Simulation summary

Formula  Symmetry  Theory  Shear modulus [GPa]  Young's modulus [GPa]
LiFePO4  Pnma  r2SCAN+U  51  131